Simulation summary

| Compound | Case | Method | Remark | Result |
|---|---|---|---|---|
| Ti-doped W(100) (one substitutional dopant, site 4.6 Å below the surface) | - | RPBE on rescaled rev-vdW-DF2 geometries | the same calculation in rev-vdW-DF2 missed its lab check on pure metals | substitution energy (Ti taken from solid Ti, W returned to solid W) -0.41 eV |
| Al/Rh-terminated RhAl(110) with one outermost Al atom replaced by Cu | - | r²SCAN+rVV10 on rescaled rev-vdW-DF2 geometries | the same calculation in rev-vdW-DF2 missed its lab check on pure metals | substitution energy (Cu taken from solid Cu, Al returned to solid Al) 2.06 eV; segregation energy (from the like site 4.3 Å deep, negative if this site is favored) 0.09 eV |
| Ru substituting for one Pd atom in the first layer of the Pd(111) surface | - | rev-vdW-DF2 | this method missed its lab check on pure metals; magnetic, but relaxed without spin | substitution energy (Ru taken from solid Ru, Pd returned to solid Pd) 0.96 eV; segregation energy (from the like site 4.5 Å deep, negative if this site is favored) 0.46 eV |
| Ga-doped Ir(111) (one substitutional dopant, site 4.4 Å below the surface) | - | RPBE on rescaled rev-vdW-DF2 geometries | the same calculation in rev-vdW-DF2 missed its lab check on pure metals | substitution energy (Ga taken from gaseous GaH3 minus 3/2 H2, Ir returned to solid Ir) -1.31 eV |
| In-doped Mo(100) (one substitutional dopant, site 3.0 Å below the surface) | - | r²SCAN+rVV10 on rescaled rev-vdW-DF2 geometries | the same calculation in rev-vdW-DF2 missed its lab check on pure metals | substitution energy (In taken from gaseous InH3 minus 3/2 H2, Mo returned to solid Mo) -1.21 eV; segregation energy (from the like site 4.6 Å deep, negative if this site is favored) -0.42 eV |
| Mg in place of one Ni atom 0.2 Å below the Al/Ni-terminated NiAl(110) surface | Mg relaxes off the site | rev-vdW-DF2 | this method missed its lab check on pure metals | substitution energy (Mg taken from solid Mg, Ni returned to ferromagnetic solid Ni) 0.34 eV; segregation energy (from the like site 4.2 Å deep, negative if this site is favored) -1.75 eV |
| Cu substituted at the Ta position in non-crystalline Ta50N32O18 | mean over sites | PBEsol on r²SCAN geometries | not checked against measurements; a learned potential made the glass | substitution energy (against bulk Cu and bulk Ta) 1.14 eV |
| F in place of one Ta atom 1.2 Å below the Si-terminated TaSi2(10-12) surface | F relaxes off the site | RPBE on rescaled rev-vdW-DF2 geometries | the same calculation in rev-vdW-DF2 missed its lab check on pure metals; metastable, as the impurity lies over 1 eV lower away from the site | substitution energy (F taken from gaseous HF minus ½ H2, Ta returned to solid Ta) 2.26 eV; segregation energy (from the like site 4.2 Å deep, negative if this site is favored) -2.35 eV |
| single B-for-Ru substitution in the terminating Al/Ru plane of RuAl(110) | B relaxes off the site | rev-vdW-DF2 | this method missed its lab check on pure metals | substitution energy (B taken from gaseous BH3 minus 3/2 H2, Ru returned to solid Ru) -0.37 eV; segregation energy (from the like site 4.2 Å deep, negative if this site is favored) -1.47 eV |
| I-doped Pt(111) (one substitutional dopant, site 4.6 Å below the surface) | - | r²SCAN+rVV10 on rescaled rev-vdW-DF2 geometries | the same calculation in rev-vdW-DF2 missed its lab check on pure metals | substitution energy (I taken from gaseous HI minus ½ H2, Pt returned to solid Pt) 2.38 eV |
| P in place of one Si atom in the top plane of the Si-terminated PtSi(011) surface | axes b < a < c | RPBE on rescaled rev-vdW-DF2 geometries | the same calculation in rev-vdW-DF2 missed its lab check on pure metals | substitution energy (P taken from gaseous PH3 minus 3/2 H2, Si returned to solid Si) 0.09 eV; segregation energy (from the like site 5.1 Å deep, negative if this site is favored) -1.03 eV |
| O-doped Rh(110) (one substitutional dopant, site 4.0 Å below the surface) | O relaxes off the site | RPBE on rescaled rev-vdW-DF2 geometries | the same calculation in rev-vdW-DF2 missed its lab check on pure metals | substitution energy (O taken from gaseous H2O minus H2, Rh returned to solid Rh) 3.77 eV; segregation energy (from the like site 5.2 Å deep, negative if this site is favored) 0.04 eV |
| NiSi(111) slab with one As atom substituted at the Ni site 1.7 Å below its Ni/Si-terminated surface | axes b < a < c | r²SCAN+rVV10 on rescaled rev-vdW-DF2 geometries | the same calculation in rev-vdW-DF2 missed its lab check on pure metals; metastable, as the impurity lies over 1 eV lower away from the site | substitution energy (As taken from gaseous AsH3 minus 3/2 H2, Ni returned to ferromagnetic solid Ni) 2.09 eV |
| CoSi(100) slab with one C atom substituted at the Co site 4.3 Å below its Co/Si-terminated surface | C relaxes off the site | r²SCAN+rVV10 on rescaled rev-vdW-DF2 geometries | the same calculation in rev-vdW-DF2 missed its lab check on pure metals; the slab may have a lower magnetic state; the clean slab may be magnetic; run without spin, though it may be magnetic | substitution energy (C taken from gaseous CH4 minus 2 H2, Co returned to ferromagnetic solid Co) 5.80 eV |
| N_Al in γ-TiAl(110) (Al termination, depth 2.7 Å) | indices of the four-atom cell, N relaxes off the site | r²SCAN+rVV10 on rescaled rev-vdW-DF2 geometries | the same calculation in rev-vdW-DF2 missed its lab check on pure metals; the slab may have a lower magnetic state; metastable, as a structure with a displaced host atom lies lower | substitution energy (N taken from gaseous NH3 minus 3/2 H2, Al returned to solid Al) 0.84 eV; segregation energy (from the like site 5.5 Å deep, negative if this site is favored) -0.13 eV |
| In in place of one Nb atom in the top plane of the Nb(110) surface | - | r²SCAN+rVV10 on rescaled rev-vdW-DF2 geometries | the same calculation in rev-vdW-DF2 missed its lab check on pure metals | substitution energy (In taken from gaseous InH3 minus 3/2 H2, Nb returned to solid Nb) -3.31 eV; segregation energy (from the like site 4.6 Å deep, negative if this site is favored) -0.82 eV |